First-principles data

amorphous In-Ga-Zn oxide (In:Ga:Zn = 1:3:6), defect-free
functional: DFT (r2SCAN)
remark: such values missed their lab check; a learned potential made the glass
mean size of the quadrupole coupling C_Q of ⁶⁷Zn (highest of 4 quenched samples): 24.6 MHz
scatter (1σ) of the mean size of the quadrupole coupling C_Q of ⁶⁷Zn (over 4 quenched samples): 1.2 MHz
mean size of the quadrupole coupling C_Q of ⁷¹Ga (mean over 4 quenched samples): 16.6 MHz
mean size of the quadrupole coupling C_Q of ⁷¹Ga (lowest of 4 quenched samples): 14.4 MHz
mean size of the quadrupole coupling C_Q of ⁷¹Ga (highest of 4 quenched samples): 19.0 MHz
scatter (1σ) of the mean size of the quadrupole coupling C_Q of ⁷¹Ga (over 4 quenched samples): 2.2 MHz

C interstitial at the (110) twin boundary in MnP-type NiSi, solute concentration at the boundary of 1 atom/0.68 nm²
functional: DFT (r2SCAN)
remark: not checked against measurements
lowest segregation energy relative to an interstitial site in bulk NiSi (negative = favored): -0.75 eV

the reaction IrH(CO)4(g) → Ir(s) + 4 CO(g) + 1/2 H2(g)
functional: RPBE//rev-vdW-DF2
remark: this method missed its lab check, putting depositions too far uphill
reaction energy from total electronic energies: 2.60 eV
ΔG_rxn (200 °C, each gas at 1 bar): 0.12 eV
ΔG_rxn (300 °C, each gas at 1 bar): -0.34 eV
ΔG_rxn (400 °C, each gas at 1 bar): -0.81 eV

H-passivated Si(001)-(2×1), reaction GeH4(g) + H* → GeH3* + H2(g) (exchange with a surface group; the molecule's Ge atom gives one of its own H atoms to the leaving group, and takes the surface's) at a surface Ge atom next to Ge, surface cell area 2.36 nm²
functional: HSE06-D3(BJ)//r2SCAN+rVV10
remark: not checked against measurements
energy of adsorption before reaction, with negative values for bound states: -0.29 eV
reaction energy after desorption of the gaseous product, relative to the separated reactants: -0.53 eV
reaction energy from separated reactants to adsorbed products, before desorption: -0.58 eV
ΔE_des of the gaseous product: 0.05 eV